Computed values

Q: What does DFT-PBE give for the Pb-Bi compound PbBi (C2/m) (+1% uniaxial deformation along [100])?
A: The density of states within about 0.2 eV of the Fermi level is 0.545 states/eV per atom, the energy relative to the unstrained cell is 0.091 meV/atom and the uniaxial stress, positive in tension is 0.092 GPa.

Task: estimate the TPSS result for ordered Sn0.25Ge0.25Si0.5O2 (Imm2) (under 5 GPa).
Answer: volume 9.2 Å³/atom